DFT results

[r2SCAN+U+rVV10] Mn₂TeI₈ (C2/m): calculated energy gap = 1.4 eV
[DFT-HSE06] Na2BaWF8 (P-1): calculated energy gap = 2.3 eV